DFT results

With HSE06, we obtain for Cd4CrPaO8 (space group #160) a calculated band gap of 2.3 eV.
With HSE06, we obtain for indium oxyhydroxide (InO(OH)) (space group #198) a calculated band gap of 3.4 eV. As measured, InO(OH) (phase not stated) has a band gap of 3.7 eV.
With HSE06, we obtain for CH3N4NaO2 (space group P21/c) a calculated band gap of 5.3 eV.
With HSE06, we obtain for C11H9F2N3O (space group #2) a calculated band gap of 4.5 eV.
With HSE06, we obtain for RbAg(SO4)2 (space group P-1) a calculated band gap of 2.1 eV.
Calculations on LiAg2YBr6 (space group #148) with HSE06 yield a calculated band gap of 4.2 eV.
Calculations on LiCuCdF6 (space group #163) with HSE06 yield a calculated band gap of 3.8 eV.
Calculations on Cs2NaNiF6 (space group #12) with HSE06 yield a calculated band gap of 2.9 eV.